At the r2SCAN+rVV10 level, Au<sub>2</sub>Cl<sub>3</sub> (Fdd2) shows a formation energy of -0.3 eV per atom.
According to DFT (r2SCAN), α-MgH<sub>2</sub> (P4<sub>2</sub>/mnm) has an electrons per atom (filled shells, H 1s) of 1.7 and a band centre from the valence band top (filled shells, H 1s) of -1.80 eV.
At the DFT (r2SCAN) level, Hg2O2HBr (Cmmm) shows an electron mass (along a) of 0.25 m_e, an electron mass (along b) of 0.26 m_e and an electron mass (along c) of 0.61 m_e.
According to r2SCAN+rVV10, La<sub>5</sub>CaTe<sub>6</sub> (C2/m) has a states at the Fermi level of 0.54 per eV per atom.
At the DFT (r2SCAN) level, Ni<sub>2</sub>SrSi (P6<sub>3</sub>/mmc) shows an electrons per atom (filled shells, Ni 3d) of 9.0, a band centre from the Fermi level (filled shells, Ni 3d) of -1.97 eV, an electrons per atom (filled shells, Si 3p) of 3.5 and a band centre from the Fermi level (filled shells, Si 3p) of -3.46 eV.
At the r2SCAN+rVV10 level, TeSe (Cmcm) shows a formation energy of 0.1 eV per atom.
At the DFT (r2SCAN) level, Mn<sub>5</sub>S<sub>6</sub> (P-31c) shows a largest spin moment within a sphere of 4.11 μB and a best other order less best altermagnet of -25 meV per magnetic atom.
At the DFT (r2SCAN) level, Pt<sub>3</sub>IrMg<sub>4</sub> (P4/mmm) shows a states at the Fermi level of 0.30 per eV per atom.
At the DFT (r2SCAN) level, In<sub>4</sub>NiCa (Cmcm) shows a field gradient Vzz (Ca) of 1.68 ×10²¹ V/m², a field gradient's asymmetry (Ca) of 0.02, a quadrupole coupling size (Ca) of 1.66 MHz, a highest NQR line (Ca) of 0.355 MHz, a field gradient Vzz (Ni) of -1.20 ×10²¹ V/m² and a field gradient's asymmetry (Ni) of 0.38.
At the DFT (r2SCAN) level, GaPO<sub>4</sub> (I-4) shows a formation energy of -2.3 eV per atom. In the lab, GaPO4 (trigonal, P3121) shows a formation enthalpy of -2.441 eV/atom.
At the r2SCAN+rVV10 level, Tl<sub>2</sub>LiK<sub>3</sub>I<sub>6</sub> (C2/m) shows a mean Bader charge (K) of 0.82 e, a mean Bader charge (Li) of 0.93 e, a mean Bader charge (Tl) of 0.58 e and a mean Bader charge (I) of -0.76 e.
At the DFT (r2SCAN) level, Pt<sub>2</sub>BaSi (Pnma) shows a volume of 23 Å³ per atom.
At the DFT (r2SCAN) level, TbSF (P4/nmm) shows an electron density of states mass of 0.43 m_e, an effective density of conduction states at 300 K of 7.2e+18 per cm³, a distance to the next conduction band of 1.59 eV, a hole mass of 0.65 m_e, a hole density of states mass of 1.8 m_e and an effective density of valence states at 300 K of 6.1e+19 per cm³.
According to r2SCAN+rVV10, CeTl<sub>2</sub>GeS<sub>4</sub> (P2/m) has a mean Bader charge (Tl) of 0.59 e, a mean Bader charge (Ce) of 1.92 e, a mean Bader charge (Ge) of 0.93 e and a mean Bader charge (S) of -1.01 e.
At the DFT (r2SCAN) level, C<sub>8</sub>H<sub>24</sub>AsGaSi<sub>2</sub> (P-1) shows a r2SCAN gap without the coupling of 4.41 eV.
According to DFT (r2SCAN), TiInMgS<sub>4</sub> (Imma) has an elastic constant (C44) of 38.9 GPa, an elastic constant (C55) of 37.2 GPa and an elastic constant (C66) of 10.9 GPa.